DFT results

Compound; Symmetry; Case; Functional; Remark; Result
chalcopyrite GaCuSe2; -; Zn replacing Cu, 1 out of 10; DFT-r2SCAN; -; "unit-cell parameter a 5.627 Å; c 11.20 Å; average distance from the dopant site to its 4 nearest neighbors 2.466 Å; ΔV_atom/V_atom 1.638 %"
SnNi2Se3; P-3m1; (0001) surface, 10.1 Å film; DFT-r2SCAN; -; "average nearest-neighbor distance 2.422 Å; height difference between the highest and lowest nuclei in the film 8.094 Å; smallest interatomic separation 2.363 Å"
Al3Ir2La; P6/mmm, No. 191; -; DFT-r2SCAN; -; electronic density of states near the Fermi level (within about 0.4 eV) 0.534 states/eV per atom
Rh4YSr2Sb3; P-4m2, No. 115; neutral interstitial Sr, 30-atom host supercell; DFT-PBEsol; doubtful: the average over energy may be far from the value at the Fermi level itself, and can even change the other way; electronic density of states near the Fermi level (within about 0.4 eV) 0.579 states/eV per atom
Ir8Mo; -; (100) film, ≈8-Å-thick layer, film plane {110} in the underlying cubic frame, outermost Ir exchanged for Pt; DFT-PBEsol; -; electronic density of states near the Fermi level (within about 0.2 eV) 1.123 states/eV per atom
AgPdPt2Sc4; R-3m, No. 166; -; r2SCAN+SOC; -; electronic density of states near the Fermi level (within about 0.4 eV) 0.618 states/eV per atom
SnInTe; R-3m, No. 166; sheet, 2 layers thick; rev-vdW-DF2; -; electron affinity (EA) 4.92 eV
SnCoNa2O4; P2/m, No. 10; N replacing O (3-fold site), 1 out of 16; DFT-r2SCAN; -; "net spin magnetization integrated over the cell 13 μB; largest local spin magnetic moment μ_spin 2.726 μB"